Crystal & Symmetry & System & Method & Remark & Formation energy [eV] \\
\hline
Pt4 Si4 Ti3 & C2/m & neutral Pt self-interstitial, 33-atom cell, from the pure elements & SCAN & doubtful: it includes the strain energy of another functional's geometry & 0.84 \\